Compound	Space group	System	Functional	Remark	Equilibrium activation energy for diffusion by the Hf vacancy mechanism, relative to its most stable site (Hf-rich limit) [eV]	Activation energy for C-vacancy-mediated diffusion at equilibrium under Hf-rich conditions, referenced to the most stable site [eV]	Activation energy for Hf-vacancy-mediated diffusion at equilibrium under C-rich conditions, referenced to the most stable site [eV]	Equilibrium activation energy for diffusion by the C vacancy mechanism, relative to its most stable site (C-rich limit) [eV]
HfC	No. 225	iridium impurity atoms dissolved, rich limits set by the pure elements or spontaneous vacancies, ignoring other compounds	DFT-r2SCAN	this method missed its lab check	12.53	3.41	11.09	7.74